LiEuO<sub>2</sub> (lithium europium oxide) (Pnma), (100) surface plane, 11.3 Å thick film | r²SCAN | electron affinity: 4.4 eV
ZnCd<sub>2</sub>In<sub>3</sub>P<sub>3</sub>Se<sub>3</sub> (Cm) | r²SCAN | Θ<sub>D</sub> (elastic): 255.9 K
Cr<sub>2</sub>Hf<sub>2</sub>C<sub>3</sub> (chromium hafnium carbide) (C2/m), (001) surface plane, 14.5 Å thick film | PBEsol | average nearest-neighbor distance: 2.008 angstrom | film thickness (nucleus to nucleus): 12.78 angstrom | smallest interatomic separation: 1.849 angstrom
intermetallic NbNi<sub>2</sub>Al<sub>5</sub> (I4/mmm), (100) surface plane, 3.9 Å thick film | r²SCAN | work function: 4.5 eV